DFT results

At the r2SCAN+rVV10 level, a gain peak (mostly the O-H stretch of weakly hydrogen-bonded OH bonded to two Al and Hf) in the infrared difference spectrum (after less before, reacting groups only, field normal to the surface, 20 cm-1 line width) of the step O-H* + O-HfCl3* → (O)2HfCl2* + HCl (earlier: HfCl4 binds at O-H and loses Cl as HCl) on hydroxylated α-Al2O3(0001) surface with 15.3 bridging OH groups per nm² (1.4 nm² per periodic cell) (remark: not checked against measurements; the product may have lower forms) shows an infrared intensity gained (per cell, as that of one line of the same height) of 45 km/mol. At the r2SCAN+rVV10 level, a gain peak (mostly the antisymmetric deformation of CH3 bonded to Si) in the infrared difference spectrum (after less before, reacting groups only, field normal to the surface, 20 cm-1 line width) of the step SiH3CH3(g) → SiH2CH3* + H* (at the two atoms of one dimer (bare Si and bare Si)) on clean Si(001)-2×1 (2.4 nm² cell) (remark: not checked against measurements; this method's intensities are noisy on Si and Ge, and weak ones by twofold or more; the product may have lower forms) shows an infrared intensity gained (per cell, as that of one line of the same height) of 3.5 km/mol. At the r2SCAN+rVV10 level, a gain peak (mostly the symmetric C-H stretch of CH3 bonded to N) in the infrared difference spectrum (after less before, reacting groups only, field normal to the surface, 20 cm-1 line width) of the step N-H* + Hf(NEtMe)4 → N-Hf(NEtMe)3* + HNEtMe on alpha-cristobalite SiO2 (101) surface carrying 4.9 × 10¹⁴ NH2/cm² (1.6 nm² per periodic cell) (remark: not checked against measurements; one of several forms of this termination; the product may have lower forms) shows an infrared intensity gained (per cell, as that of one line of the same height) of 180 km/mol.